First-principles data

formula	space group	case	theory	result
ordered Ge0.25Si0.75C	Pmm2	pressure: 4 GPa	r²SCAN+rVV10	distance from C to its farthest first-shell neighbor 1.677 Å; (V − V0)/V0 -4.200 %
Ta3CN2	Imm2	ε_biax = +2% in the (001) plane	DFT-PBEsol	distance from C to its farthest first-shell neighbor 2.187 Å; strain perpendicular to the (001) plane -1.369 %
Ti2MoWCN	Imm2	+1.5% biaxial strain in the (001) plane	DFT-PBE	distance from C to its farthest first-shell neighbor 2.171 Å; strain perpendicular to the (001) plane -1.595 %
Si5C3Ge2	Imm2	+2% uniaxial strain parallel to [001]	DFT-PBE	distance from C to its farthest first-shell neighbor 1.942 Å; mean ε_trans -0.495 %
Si2CGe	Pmn21	ε_biax = +0.75% in the (001) plane	DFT-PBEsol	distance from C to its farthest first-shell neighbor 1.985 Å; strain perpendicular to the (001) plane -0.281 %
Nb4CN3	Pm	-1.5% biaxial strain in the (100) plane	DFT-PBE	distance from C to its farthest first-shell neighbor 2.559 Å; strain perpendicular to the (100) plane 2.120 %
ordered TaW0.5Mo0.5C2	Amm2	ε_biax = -1.5% in the (010) plane	DFT (r2SCAN)	distance from C to its farthest first-shell neighbor 2.268 Å; strain perpendicular to the (010) plane 0.566 %
Ti6WTaC8	P2/m	-1.5% uniaxial strain parallel to [010]	DFT-PBEsol	distance from C to its farthest first-shell neighbor 2.189 Å; mean ε_trans 0.330 %
Sb2CO5	Imm2	at 1.5 GPa	PBE+D3(BJ)	distance from C to its farthest first-shell neighbor 1.286 Å; (V − V0)/V0 -1.765 %
Na2CO3	C2/m	+3% biaxial strain in the (010) plane	DFT-PBE	distance from C to its farthest first-shell neighbor 1.308 Å; strain perpendicular to the (010) plane -1.516 %
SnSi2CGe2	Imm2	+2.4% uniaxial strain parallel to [010]	DFT (LDA)	distance from C to its farthest first-shell neighbor 1.886 Å; mean ε_trans -0.562 %
Nb2Zr2HfC2N3	Imm2	-	DFT-PBEsol	distance from C to its farthest first-shell neighbor 2.309 Å
InTi2CN2	Cm	+2% uniaxial strain parallel to [100]	DFT-PBE	distance from C to its farthest first-shell neighbor 2.298 Å; mean ε_trans -0.564 %
ordered Ta0.5Nb0.5C	Cm	+0.5% uniaxial strain parallel to [001]	DFT-PBEsol	distance from C to its farthest first-shell neighbor 2.241 Å; mean ε_trans -0.127 %
Si5C7	Amm2	pressure: 1 GPa	r²SCAN+rVV10	distance from C to its farthest first-shell neighbor 1.734 Å; (V − V0)/V0 -3.399 %
Pb4C3Ge	Amm2	-3% biaxial strain in the (010) plane	DFT (r2SCAN)	distance from C to its farthest first-shell neighbor 2.478 Å; strain perpendicular to the (010) plane 2.556 %
SnSi5C6	Pm	ε_biax = +0.75% in the (001) plane	DFT-PBEsol	distance from C to its farthest first-shell neighbor 2.137 Å
Sn2Si2Ge3C	Cm	ε_biax = +3% in the (100) plane	DFT-PBE	distance from C to its farthest first-shell neighbor 2.311 Å; strain perpendicular to the (100) plane -1.157 %